## Lu4Hf3O12 (P-1), neutral Hf vacancy
DFT (r2SCAN) results
ΔM_tot per vacancy: 0.00 μB

## C₃Ga₂Ta₅(011̄5) surface (#166)
DFT (r2SCAN) results
surface energy σ: 2.3 J/m^2